Computed values

Compound	Space group	Method	Remark	Energy of mixing ΔE_mix (reference states: ScInAl₂N₄ and ScInGa₂N₄, both in space group Imma) [meV/atom]
ScInAlGaN4	Imma	r2SCAN meta-GGA	doubtful: it includes the strain energy of another functional's geometry	1.838
ordered Sc₀.₂₅In₀.₂₅Al₀.₃₇₅Ga₀.₁₂₅N	C2/m	DFT (PBEsol)	-	1.716